* tetragonal YOF: PBE0 magnetic moment 0.00 μ_B/atom
* VLiSiO5 [Cmme]: r²SCAN+U magnetic moment 0.00 μ_B/atom